[PET-OMat-S (machine-learned potential)] Ru5Pb3 intermetallic (space group Cmmm): lowest Γ-point phonon frequency excluding acoustic modes (imaginary reported as negative) = 48.20 1/cm
[DFT (PBEsol)] MgAu2Al intermetallic (space group P4/mmm): lowest Γ-point phonon frequency excluding acoustic modes (imaginary reported as negative) = 43.50 1/cm
[HSE06 hybrid DFT] Cs2CoS2F (space group P-3m1): lowest Γ-point phonon frequency excluding acoustic modes (imaginary reported as negative) = 48.07 1/cm
[r2SCAN meta-GGA] Pb3Sn2SeTe4 (space group I4mm), under 1.5 GPa pressure: lowest Γ-point phonon frequency excluding acoustic modes (imaginary reported as negative) = -33.26 1/cm
[PET-MAD-S 1.6 (machine-learned potential)] Ba2Ag2SeTeF2 (space group P4mm), biaxial ε∥ = +1.5%, (100) plane: lowest Γ-point phonon frequency excluding acoustic modes (imaginary reported as negative) = 48.20 1/cm
[HSE06 hybrid DFT] Na2InGaSe4 (sodium indium gallium selenide) (space group I-4): lowest Γ-point phonon frequency excluding acoustic modes (imaginary reported as negative) = 54.74 1/cm
[DFT (PBEsol)] Ce3AlN (cerium aluminum nitride) (space group Pm-3m): lowest Γ-point phonon frequency excluding acoustic modes (imaginary reported as negative) = 90.64 1/cm
[HSE06 hybrid DFT] ZnTe (zinc telluride) (space group P6422), biaxial ε∥ = +2.4%, (11-20) plane: lowest Γ-point phonon frequency excluding acoustic modes (imaginary reported as negative) = 50.17 1/cm
[DFT (PBEsol)] KMgAgTe2 (potassium magnesium silver telluride) (space group I-4m2): lowest Γ-point phonon frequency excluding acoustic modes (imaginary reported as negative) = 50.33 1/cm, mean electronic dielectric constant ε∞ = 6.518, isotropic average of the lattice thermal conductivity tensor at 300 K = 0.611 W m-1 K-1, κ_lat ⊥ c at 300 K = 0.712 W m-1 K-1, κL along the c axis at 300 K = 0.408 W m-1 K-1, Tr(κL)/3 at 300 K with zero isotopic mass variance = 0.622 W m-1 K-1
[rVV10] PtSeTe (space group P-3m1), uniaxial strain ∥ [1-100]: -2.25%: lowest Γ-point phonon frequency excluding acoustic modes (imaginary reported as negative) = 32.75 1/cm
[DFT (PBEsol)] Zn2GeSiN4 (space group I-42m): lowest Γ-point phonon frequency excluding acoustic modes (imaginary reported as negative) = 180.4 1/cm, isotropic average of the lattice thermal conductivity tensor at 300 K = 56.65 W m-1 K-1, κ_lat ⊥ c at 300 K = 58.54 W m-1 K-1, κL along the c axis at 300 K = 52.86 W m-1 K-1, Tr(κL)/3 at 300 K with zero isotopic mass variance = 63.73 W m-1 K-1
[DFT (PBEsol)] MgZnGeS4 (space group I-4): lowest Γ-point phonon frequency excluding acoustic modes (imaginary reported as negative) = 101.0 1/cm, mean electronic dielectric constant ε∞ = 5.812, orientationally averaged refractive index in the long-wavelength limit = 2.411, birefringence (ne − no) = 0.093
[SevenNet-0 (machine-learned potential)] Ga2NAs (space group P3m1): lowest Γ-point phonon frequency excluding acoustic modes (imaginary reported as negative) = 42.97 1/cm
[HSE06 hybrid DFT] VMo3 intermetallic (space group Fm-3m): lowest Γ-point phonon frequency excluding acoustic modes (imaginary reported as negative) = 227.6 1/cm
[PET-OMat-S (machine-learned potential)] RbNaSe (rubidium sodium selenide) (space group P4/nmm): lowest Γ-point phonon frequency excluding acoustic modes (imaginary reported as negative) = 59.24 1/cm
[DFT (PBEsol)] CaZnSbH (space group R-3m): lowest Γ-point phonon frequency excluding acoustic modes (imaginary reported as negative) = 61.93 1/cm
[r2SCAN meta-GGA] HgMoO4 (mercury molybdenum oxide) (space group C2/c), uniaxial strain ∥ [100]: +2.4%: lowest Γ-point phonon frequency excluding acoustic modes (imaginary reported as negative) = 64.68 1/cm, mean electronic dielectric constant ε∞ = 5.113, orientationally averaged refractive index in the long-wavelength limit = 2.261
[r2SCAN meta-GGA] Ti2RhPtGa2 intermetallic (space group P-6m2), biaxial ε∥ = +2.4%, (0001) plane (remark: doubtful): lowest Γ-point phonon frequency excluding acoustic modes (imaginary reported as negative) = 55.76 1/cm
[r2SCAN meta-GGA] SrCaIr2Fe2Si4 (space group C222), on the lattice of SrCaIr2Fe2Ge4: lowest Γ-point phonon frequency excluding acoustic modes (imaginary reported as negative) = 99.51 1/cm
[DFT (PBEsol)] Mg6Al2N (magnesium aluminum nitride) (space group Fm-3m): lowest Γ-point phonon frequency excluding acoustic modes (imaginary reported as negative) = 112.0 1/cm, electron-phonon coupling parameter = 0.357, electron mean free path λ (300 K) = 10.76 nm
[r2SCAN meta-GGA] HfNiP (hafnium nickel phosphide) (space group P-6m2), biaxial ε∥ = -2.4%, (0001) plane: lowest Γ-point phonon frequency excluding acoustic modes (imaginary reported as negative) = 135.3 1/cm
[DFT (PBEsol)] InSb2Te (space group P-1), biaxial ε∥ = -1.5%, (010) plane: lowest Γ-point phonon frequency excluding acoustic modes (imaginary reported as negative) = 35.73 1/cm
[DFT (PBEsol)] MnAu2 intermetallic (space group I4/mmm): lowest Γ-point phonon frequency excluding acoustic modes (imaginary reported as negative) = 115.0 1/cm
[DFT (PBEsol)] Mg2ZnO3 (magnesium zinc oxide) (space group P3m1), under 12 GPa pressure: lowest Γ-point phonon frequency excluding acoustic modes (imaginary reported as negative) = 106.1 1/cm, isotropic average of the lattice thermal conductivity tensor at 300 K = 32.34 W m-1 K-1, κ_lat ⊥ c at 300 K = 29.36 W m-1 K-1, κL along the c axis at 300 K = 38.31 W m-1 K-1, Tr(κL)/3 at 300 K with zero isotopic mass variance = 33.81 W m-1 K-1
[DFT (PBEsol)] L12-ordered CrPt3, biaxial ε∥ = -1.5%, (001) plane: lowest Γ-point phonon frequency excluding acoustic modes (imaginary reported as negative) = 120.6 1/cm
[DFT (PBEsol)] Ta2O5 (space group C2/m), at 6 GPa: lowest Γ-point phonon frequency excluding acoustic modes (imaginary reported as negative) = -121.1 1/cm, mean electronic dielectric constant ε∞ = 5.423, orientationally averaged refractive index in the long-wavelength limit = 2.329 [expt.: Ta2O5 (phase not stated) at ambient pressure: electronic permittivity 4.84 (from refractive index squared), refractive index 2.28 (at 400 nm)]
[DFT (PBEsol)] cubic Na3Sb (space group Fm-3m), +1% uniaxial strain along [001]: lowest Γ-point phonon frequency excluding acoustic modes (imaginary reported as negative) = 84.31 1/cm
[PET-MAD-S 1.6 (machine-learned potential)] CdZn3S3Te (space group P3m1), uniaxial strain ∥ [1-100]: +1.5%: lowest Γ-point phonon frequency excluding acoustic modes (imaginary reported as negative) = 40.57 1/cm
[rVV10] HfMo2O8 (hafnium molybdenum oxide) (space group P-3m1), biaxial ε∥ = -3.6%, (0001) plane: lowest Γ-point phonon frequency excluding acoustic modes (imaginary reported as negative) = -49.10 1/cm
[PET-OMAD-S (machine-learned potential)] ZnInAsTe (space group R3m): lowest Γ-point phonon frequency excluding acoustic modes (imaginary reported as negative) = 38.13 1/cm
[DFT (PBEsol)] AgGa3As2Se2 (space group P-4m2), biaxial ε∥ = +2.4%, (110) plane: lowest Γ-point phonon frequency excluding acoustic modes (imaginary reported as negative) = 34.95 1/cm
[r2SCAN meta-GGA] Mo2Mn3Si (molybdenum manganese silicide) (space group R-3m): lowest Γ-point phonon frequency excluding acoustic modes (imaginary reported as negative) = 141.3 1/cm